Computed values

Compound	Symmetry	System	Functional	Mean distance to the nearest neighbour [Å]	Distance between the film's outermost nuclei [Å]	Shortest distance between two atoms [Å]
MgO$_{2}$Zn(11$\bar{2}$0)	P3m1	slab thickness = 9.9 Å	GGA-PBE	1.948	8.321	1.885